First-principles data

With HSE06, we obtain for the carbon interstitial (C_i) in the vicinity of the SiO2–4H-SiC(1-100) interface (in a-SiO2, 5.7 Å from interface 1, bonded to 1 O + 1 Si for q = +2 and 1 O + 2 Si for q = -2) (remark: one site in one model; one charge is only metastable; includes a wider rearrangement of the stack; the defect moves or rebonds away from this site; this method missed its lab check) an ε(-1/-2) − E_VBM, 4H-SiC of 4.45 eV, a -1/-2 transition level below the CBM of 4H-SiC of -1.31 eV, a defect level (-1/-2) above EV of a-SiO2 of 6.75 eV and an Ec − E(-1/-2), amorphous SiO2 of 0.73 eV.